[PBE+D3(BJ)] monoclinic NbW3S2Se6 in Cm, No. 8, (001)-plane biaxial strain: +1.6%, cell clamped out of plane: computed band gap = 0.00 eV